DFT results

With PBEsol, we obtain for HfO₂:La,F (antipolar Pbca, La = 6.25% of cations, F = 3.12% of anions) (stress-free, one quasi-random Hf30La2O62F2 cell) (remark: not checked against measurements) a shortest pseudocubic lattice parameter of 5.041 Å, an intermediate pseudo-cubic cell parameter of 5.097 Å and a largest of the three pseudocubic cell lengths of 5.242 Å.
With LDA, we obtain for ZrO₂ in the tetragonal P42/nmc structure with Al replacing 6.25% of the cations, charge-balanced by vacancies on 1.56% of the O sites (clamped to the polar phase's (111) plane at +1% biaxial strain, in its own lowest orientation, one quasi-random Zr30Al2O63 cell) (remark: not checked against measurements) a shortest pseudocubic lattice parameter of 5.030 Å, an intermediate pseudo-cubic cell parameter of 5.039 Å and a largest of the three pseudocubic cell lengths of 5.137 Å.
With r2SCAN, we obtain for Hf₀.₅Zr₀.₅O₂ in the tetragonal P42/nmc structure with La replacing 12.5% of the cations, charge-balanced by vacancies on 3.12% of the O sites (clamped to the polar phase's (111) plane at -2% biaxial strain, in its own lowest orientation, one quasi-random Hf14Zr14La4O62 cell) (remark: not checked against measurements; the tetragonal cell is distorted, and is tetragonal only on average) a shortest pseudocubic lattice parameter of 5.164 Å, an intermediate pseudo-cubic cell parameter of 5.180 Å and a largest of the three pseudocubic cell lengths of 5.182 Å.
Calculations on ZrO₂, tetragonal, S.G. P42/nmc (clamped to the polar phase's (111) plane at 0% biaxial strain, in its own lowest orientation) with r2SCAN (remark: not checked against measurements) yield a shortest pseudocubic lattice parameter of 5.091 Å, an intermediate pseudo-cubic cell parameter of 5.093 Å and a largest of the three pseudocubic cell lengths of 5.235 Å.
Calculations on magnesium-doped HfO₂, monoclinic P21/c polymorph, 6.25% cation-site substitution, 3.12% of O sites vacant as compensation (clamped to the polar phase's (001) plane at 0% biaxial strain, in its own lowest orientation, one quasi-random Hf30Mg2O62 cell) with LDA (remark: not checked against measurements) yield a shortest pseudocubic lattice parameter of 4.982 Å, an intermediate pseudo-cubic cell parameter of 5.156 Å and a largest of the three pseudocubic cell lengths of 5.218 Å.
Calculations on ZrO₂ in the tetragonal P42/nmc structure with Nd replacing 12.5% of the cations, charge-balanced by vacancies on 3.12% of the O sites (stress-free, one quasi-random Zr28Nd4O62 cell) with PBEsol (remark: not checked against measurements) yield a shortest pseudocubic lattice parameter of 5.133 Å, an intermediate pseudo-cubic cell parameter of 5.136 Å and a largest of the three pseudocubic cell lengths of 5.167 Å.
With r2SCAN, we obtain for C-doped antipolar orthorhombic Pbca Hf₀.₅Zr₀.₅O₂ with 6.25% of the cation sites occupied by C (stress-free, one quasi-random Hf15Zr15C2O64 cell) (remark: not checked against measurements) a shortest pseudocubic lattice parameter of 5.041 Å, an intermediate pseudo-cubic cell parameter of 5.088 Å and a largest of the three pseudocubic cell lengths of 5.239 Å.
With HSE06, we obtain for ZrO₂ in the tetragonal P42/nmc structure with Cr replacing 12.5% of the cations, charge-balanced by vacancies on 3.12% of the O sites (stress-free, one quasi-random Zr28Cr4O62 cell) (remark: not checked against measurements; the tetragonal cell is distorted, and is tetragonal only on average) a shortest pseudocubic lattice parameter of 5.059 Å, an intermediate pseudo-cubic cell parameter of 5.095 Å and a largest of the three pseudocubic cell lengths of 5.125 Å.